DFT results

According to r²SCAN, the In-Ag compound InAg (Pmma) has a calculated band gap of 0.00 eV.
According to HSE, the (101) surface of Cs1 F1 I1 (I4/mmm) (8.5 Å thick film) has a calculated band gap of 2.91 eV.
At the HSE level, Cd4HgS2Se3 (Cm) shows a calculated band gap of 1.33 eV.
According to GGA-PBEsol, Sc2NiCu6 (C2/m) has a calculated band gap of 0.00 eV.
At the HISS level, NdIrSi3 (neodymium iridium silicide) (I4mm) shows a calculated band gap of 0.00 eV.
At the HSE level, the (11-20) surface of HgAs2 (mercury arsenide) (P-3m1) (5.5 Å thick film) shows a calculated band gap of 0.00 eV.
According to GW (G0W0 from HSE06), KHS (Pmc21) has a calculated band gap of 5.99 eV.
At the HISS level, the (010) surface of NaAuSe2 (P21/c) (4.2 Å film) shows a calculated band gap of 2.44 eV.